Calculated properties

tetragonal ordered Mg₀.₂₅Cd₀.₂₅Zn₀.₅Se in I-42m, small electron polaron | r2SCAN+rVV10 (remark: no self-trapped carrier was found) | trapping energy 0.00 eV
orthorhombic Ba1 N2 O2 Si2 in Pbcn, small electron polaron | r2SCAN (remark: no self-trapped carrier was found) | trapping energy 0.00 eV